At the SevenNet-0 (machine-learned potential) level, rhombohedral Ca4HfO6 [R-3c] shows a bulk modulus B of 86 GPa. At the LDA level, cubic CsTlI3 [Pm-3m] shows a mean atomic volume of 43 Å^3/atom.